m-HfO<sub>2</sub>, Ag at the Hf position, in its lowest form at each charge | DD-r2SCAN (remark: the supercell may bias an open shell's anisotropy; not checked against measurements) | slope of the formation energy with tensile biaxial strain in the (001) plane (charge -2, Fermi level at the valence band top) -222 meV/% | slope of the formation energy with tensile strain under uniaxial stress along [100] (charge -2, Fermi level at the valence band top) -101 meV/%
θ-Al<sub>2</sub>O<sub>3</sub>, O vacancy defect complexed with F at the O position, in its lowest form at each charge | HSE06 (remark: the supercell may bias an open shell's anisotropy; not checked against measurements) | slope of the formation energy with tensile biaxial strain in the (001) plane (charge 0) 45 meV/% | slope of the formation energy with tensile strain under uniaxial stress along [100] (charge 0) -15 meV/%